{"compound": "Fe5CoAl3Si3 (iron cobalt aluminum silicide)", "space_group": "Imm2", "method": "DFT-LDA", "calculated E_gap [eV]": 0.0}
{"compound": "SbGa3Se4Te2", "space_group": "Cm", "method": "GW (G0W0 from HSE06)", "calculated E_gap [eV]": 1.7}
{"compound": "Li2B2ZrO6", "space_group": "R-3m", "method": "mBJ", "calculated E_gap [eV]": 4.7}
{"compound": "GaVO4 (gallium vanadium oxide)", "space_group": "Cmcm", "method": "PBEsol+DMFT", "calculated E_gap [eV]": 3.8}